First-principles data

Li₂Cu₂F₅ (P2₁/m, #11) by r²SCAN → net magnetic moment μ 0.11 μB per atom
Co4PtIn5 (P4/mmm) by r²SCAN → net magnetic moment μ 0.00 μB per atom
Mn₂GaCr₃S₈ (R3̄m, #166) by r²SCAN → net magnetic moment μ 0.00 μB per atom
Li₂PuZr₂S₆ (C2/m, #12) by r²SCAN → net magnetic moment μ 0.00 μB per atom